{"compound": "MoSe₈W₂Zr", "system": "2D form", "method": "GGA-PBE", "alloy formation energy referenced to the corresponding WMoSe₄ and WZrSe₄ sheets [meV per atom]": 35.51}